| formula | space group | case | method | enthalpy of formation [eV/atom] | measured |
|---|---|---|---|---|---|
| NaCuMn3Se4 | Cm | - | r²SCAN | -0.9 | - |
| CdZnSi2As4 | I-42m | - | GGA-PBE | -0.1 | - |
| Cu2MnGaTe4 | I-42m | - | HSE | -0.4 | - |
| La2MgSn2 | P4/mbm | - | GGA-PBE | -0.7 | - |
| UMo2B6 | Immm | without spin polarization | r²SCAN | -0.5 | - |
| Cu3PO4 | Pmn21 | - | r²SCAN | -1.2 | - |
| YTl | Cmcm | - | r²SCAN | -0.5 | - |
| alpha-magnesium hydride | - | - | r²SCANh | -0.3 | formation enthalpy = -75 kJ/mol (rutile-type, from dissociation enthalpy, standard pressure) |